W2MoS6 (tungsten molybdenum sulfide) (P3m1, no. 156), (0001) in-plane biaxial strain of -3%; GFN1-xTB (tight binding) (remark: doubtful: it relaxed to a cell whose proportions differ from the given one's by over 8%); volume 16.2 Å³ per atom
In3SbAs2 (P3m1, no. 156); SevenNet-l3i5 (machine-learned potential); volume 32.0 Å³ per atom